Computed values

Calculations on the Se_{P} defect in KMoPO5Cl [P4/nmm] (1/4 substitution) with r2SCAN+D3(BJ)-ATM yield a calculated widest gap near the Fermi level of 1.348 eV and a calculated gap between filled and empty levels of 1.078 eV.

With r2SCAN meta-GGA, we obtain for the neutral V_{Mn} defect in TaMn2Ga [Fm-3m] (supercell of 32 atoms) a density of states within about 0.4 eV of the Fermi level of 0.580 states/eV per atom, a spin polarisation near the Fermi level of -1.92 %, a net spin moment of the cell of 38.03 μB and a largest spin moment on one atom of 3.409 μB.

Calculations on the neutral Ir_{Co} defect in W2IrCo [P4/mmm] (32-atom simulation cell, with respect to the elemental phases) with r2SCAN+rVV10 yield a formation energy of -0.8 eV.

With r2SCAN+SOC, we obtain for the neutral Sb_{Sr} defect in Sr2PdPt3Sb4 [P-4m2] (supercell of 30 atoms) a density of states within about 0.4 eV of the Fermi level of 0.419 states/eV per atom.

Calculations on Ti8Al2C3N3 [P3m1] with PET-OMat-S (machine-learned potential) yield a formation energy of -1.2 eV/atom.

Calculations on Zr4NbC5 [R-3m] with DFT (PBEsol) yield a density of states within about 0.4 eV of the Fermi level of 0.237 states/eV per atom.

In experiments on undoped SrO (rock-salt, Fm-3m), the band gap is 5.9 eV. Calculations on the In_{Sr} defect in B1 strontium monoxide (1/16 substitution) with mBJ yield a calculated widest gap near the Fermi level of 2.337 eV and a calculated gap between filled and empty levels of 0.535 eV.

Calculations on the YbPt3(111) surface [Pm-3m] (9.3 Å thick film) with r2SCAN meta-GGA yield a work function of 4.1 eV.

With r2SCAN meta-GGA, we obtain for the Cd_{Li} defect in LiNbO3-type lithium metatantalate (1/8 substitution) a lattice constant a of 5.220 Å, a lattice constant c of 13.80 Å, a mean distance from the doped site to its 6 nearest neighbours of 2.348 Å and a change in volume per atom of 3.240 %.

With r2SCAN+SOC, we obtain for the V5Pd(100) surface [C2/m] (13.3 Å thick film) a density of states within about 0.2 eV of the Fermi level of 0.928 states/eV per atom.

With N12-SX, we obtain for a nanosheet of CdSn2S3 [Imm2] (2 monolayers) (remark: doubtful: this k-mesh is coarse for a metal) an ionization energy of 4.5 eV.

With DFT (PBEsol), we obtain for the Ti4NbGa3(100) surface [I4/mmm] (8.7 Å thick film) a density of states within about 0.2 eV of the Fermi level of 1.039 states/eV per atom.